* Ba₃ZrTi₂O₉ (Cmmm), -0.8% uniaxial deformation along [100]: PW91 theoretical direct band gap 2.101 eV